First-principles data

We ran LDA on a neutral N vacancy in ScAlN2 (C2/m) (under +1% of biaxial strain in the (11-20) plane ({110} on the underlying cubic axes), 36-atom cell, from the pure elements) (remark: doubtful: it includes the strain energy of another functional's geometry) and found that its formation enthalpy is 4.35 eV.
When a neutral Bi vacancy defect (site 1 of 3) in Bi$_3$SbTe$_6$ (Cm) (relative to the pure elements, supercell of 30 atoms) is calculated with LDA (remark: doubtful: it includes the strain energy of another functional's geometry), the formation enthalpy is 2.69 eV.
We ran PBE on a neutral Sb vacancy (site 4 of 4) in a sheet of Sb4AsTe4Br (20-atom cell) (remark: doubtful) and found that its vacuum work function is 4.87 eV.
When NiCoGeSi (Pmn2$_1$) is calculated with PBEsol, the unit cell dimension a is 3.209 angstrom, the b is 5.267 angstrom, the c lattice constant is 5.783 angstrom, the D$_{calc}$ is 7.419 g cm⁻³, the mean NN distance is 2.283 angstrom and the shortest nearest-neighbor distance is 2.263 angstrom.